First-principles data

When the point defect Ti_{Hf} in MgHfBi (#139) (1/10 substitution) is calculated with HSE06, the electronic density of states near the Fermi level (within about 0.4 eV) is 0.366 states/eV per atom.
We ran HSE06 on InGaAlSb3 (#38) and found that its electronic density of states near the Fermi level (within about 0.4 eV) is 0.279 states/eV per atom.
When the point defect N_{C} in Ti2AlC MAX phase (1/8 substitution) is calculated with HSE06, the electronic density of states near the Fermi level (within about 0.4 eV) is 0.273 states/eV per atom.
When CaLa2Ag6 (P6/mmm) is calculated with MS0, the electronic density of states near the Fermi level (within about 0.4 eV) is 0.629 states/eV per atom.
We ran PBEsol on Mn substituting for Al (site 1 of 3) in MoAl5 (P6322) (1 in 30) and found that its electronic density of states near the Fermi level (within about 0.4 eV) is 0.299 states/eV per atom, its spin polarisation near the Fermi level is 12.72 %, its cell spin magnetic moment is 4.007 μ_B and its largest local spin magnetic moment μ_spin is 3.205 μ_B.
We ran HSE12s on a neutral Mg vacancy (next to 2 Al, 6 Ga and 4 Mg) in Mg6Ga5Al (Immm) (36-atom cell) and found that its electronic density of states near the Fermi level (within about 0.4 eV) is 0.322 states/eV per atom.
We ran r²SCAN on Bi substituting for Ge (site 1 of 2) in Pd2Ge (P31m) (1 in 9) and found that its electronic density of states near the Fermi level (within about 0.4 eV) is 0.207 states/eV per atom.
We ran HSE06 on Tl substituting for Al (12-fold site) in Sr3Al11 (C2/m) (1 in 22) and found that its electronic density of states near the Fermi level (within about 0.4 eV) is 0.328 states/eV per atom.
We ran HSE06 on the point defect In_{Ti} (next to 9 Pd and 5 Ti) in Ti3Pd5 (#123) (16.7% In-doped) and found that its electronic density of states near the Fermi level (within about 0.4 eV) is 0.449 states/eV per atom.
We ran r²SCAN on the neutral point defect V_{La} in La2MnPt3As4 (#115) (30 atoms/cell) (remark: not the ground state) and found that its electronic density of states near the Fermi level (within about 0.4 eV) is 0.307 states/eV per atom, its spin polarisation near the Fermi level is -2.26 %, its cell spin magnetic moment is 12.51 μ_B and its largest local spin magnetic moment μ_spin is 3.958 μ_B.
We ran HSE06 on Ti2CrTa3C6 (#12) and found that its electronic density of states near the Fermi level (within about 0.4 eV) is 0.195 states/eV per atom, its spin polarisation near the Fermi level is -7.07 % and its largest local spin magnetic moment μ_spin is 2.403 μ_B.
When the point defect Si_{Ti} (site 1 of 2) in γ-trititanium pentoxide (#15) (1/12 substitution) is calculated with HSE06 (remark: doubtful: the cell isn't fully relaxed), the electronic density of states near the Fermi level (within about 0.4 eV) is 0.031 states/eV per atom.